HSE06 + one-dimensional multiphonon theory predicts that a titanium interstitial defect in monoclinic hafnium dioxide (total magnetization (μB): 1 for q = +3, 0 for q = +2) (remark: the spin is unsure; other routes probably dominate; depends on where the coupling is taken; such values missed their lab check badly, and real capture can be far faster) has a direct multiphonon electron capture cross-section at room temperature, charge state +3 of 5.4e-19 cm², a direct multiphonon electron capture cross-section at 150 K, charge state +3 of 1.2e-19 cm², a direct multiphonon electron capture cross-section at 450 K, charge state +3 of 3.2e-18 cm², a direct multiphonon rate coefficient for electron capture at room temperature into the defect with initial charge q = +3 of 5e-12 cm³/s and an E$_{a}$ of the electron capture cross section around 300 K, defect initially in charge state +3 of 0.10 eV.